monoclinic Na₄SrFe₃P₄O₁₆ (space group #6) | r2SCAN+U, with HSE06's ε∞ | maximum phonon frequency ω_max at Γ (with NAC) 1223 1/cm | Pekar factor 1/ε_∞ − 1/ε_0 0.292
orthorhombic FeNbO₄ (iron niobium oxide) (space group #60) | r2SCAN+U, with HSE06's ε∞ | maximum phonon frequency ω_max at Γ (with NAC) 855 1/cm
Sr2TiVO6 (space group I4/mmm) | r2SCAN+U, with HSE06's ε∞ | maximum phonon frequency ω_max at Γ (with NAC) 831 1/cm | greatest of the three principal refractive indices 2.35
triclinic Ti₅Cr₄GeO₁₈ (space group #2) | r2SCAN+U, with HSE06's ε∞ | maximum phonon frequency ω_max at Γ (with NAC) 870 1/cm | birefringence in the static limit 1.84
orthorhombic NiTa₂O₆ (nickel tantalum oxide) (space group #60) | r2SCAN+U, with HSE06's ε∞ | maximum phonon frequency ω_max at Γ (with NAC) 877 1/cm | greatest of the three principal refractive indices 2.22
orthorhombic GdTiMoO₆ (gadolinium titanium molybdenum oxide) (space group #19) | r2SCAN+U, with HSE06's ε∞ | maximum phonon frequency ω_max at Γ (with NAC) 849 1/cm | greatest of the three principal refractive indices 2.40
trigonal Ir₂Rh₄Pt₃Ni₃O₁₈ (space group #143) | r2SCAN+U, with HSE06's ε∞ | maximum phonon frequency ω_max at Γ (with NAC) 639 1/cm
trigonal ordered Ba₀.₂₅Sr₀.₇₅MnO₃ (space group #164) | r2SCAN+U, with HSE06's ε∞ | maximum phonon frequency ω_max at Γ (with NAC) 812 1/cm | greatest of the three principal refractive indices 2.50
FeVO4 (space group P-1) | r2SCAN+U, with HSE06's ε∞ | maximum phonon frequency ω_max at Γ (with NAC) 892 1/cm | birefringence in the static limit 1.88
TiNbVO6 (space group C2/m) | r2SCAN, with HSE06's ε∞ | maximum phonon frequency ω_max at Γ (with NAC) 946 1/cm | greatest of the three principal refractive indices 2.25
rhombohedral LuGd₃Ge₄O₁₄ (space group #166) | r2SCAN, with HSE06's ε∞ | maximum phonon frequency ω_max at Γ (with NAC) 742 1/cm
graftonite-type Fe₃P₂O₈ | r2SCAN+U, with HSE06's ε∞ | maximum phonon frequency ω_max at Γ (with NAC) 1170 1/cm | Pekar factor 1/ε_∞ − 1/ε_0 0.233
rhombohedral NiTiO₃ (nickel titanium oxide) (space group #161) | r2SCAN, with HSE06's ε∞ | maximum phonon frequency ω_max at Γ (with NAC) 809 1/cm | birefringence in the static limit 1.05
monoclinic Al₂VO₅ (aluminum vanadium oxide) (space group #15) | r2SCAN, with HSE06's ε∞ | maximum phonon frequency ω_max at Γ (with NAC) 932 1/cm | birefringence in the static limit 0.86
trigonal YTiRuO₆ (yttrium titanium ruthenium oxide) (space group #149) | r2SCAN, with HSE06's ε∞ | maximum phonon frequency ω_max at Γ (with NAC) 756 1/cm | birefringence in the static limit 2.57
monoclinic Gd₂O₃ (space group #12) | r2SCAN, with HSE06's ε∞ | maximum phonon frequency ω_max at Γ (with NAC) 616 1/cm | greatest of the three principal refractive indices 2.03
cubic Na₆Fe₃P₄O₁₆ (space group #220) | r2SCAN+U, with HSE06's ε∞ | maximum phonon frequency ω_max at Γ (with NAC) 1125 1/cm | Pekar factor 1/ε_∞ − 1/ε_0 0.303
triclinic Ti₂Cu₃Na₆GeO₁₂ (space group #2) | r2SCAN+U, with HSE06's ε∞ | maximum phonon frequency ω_max at Γ (with NAC) 726 1/cm | birefringence in the static limit 2.41
alpha-GdB₃O₆ | r2SCAN, with HSE06's ε∞ | maximum phonon frequency ω_max at Γ (with NAC) 1580 1/cm
orthorhombic FeAlF₅ (iron aluminum fluoride) (space group #71) | r2SCAN+U, with HSE06's ε∞ | maximum phonon frequency ω_max at Γ (with NAC) 787 1/cm | birefringence in the static limit 0.43